interstitial H in amorphous In-Ga oxide (In:Ga = 1:1), 180-atom sample no. 2, Fermi level at the conduction band minimum, against ½H2 by HISS (remark: a learned potential made the glass; not checked against measurements) => formation energy at the most stable site (charge +1) -0.92 eV, formation energy at the most stable site (charge -1, counting only the hydride at -1) 0.73 eV